Computed values

Sr$_{2}$SSe (R3m, #160) by DFT-LDA (remark: doubtful: it includes the strain energy of another functional's geometry) → energy relative to the P4/mmm structure 76.99 meV/atom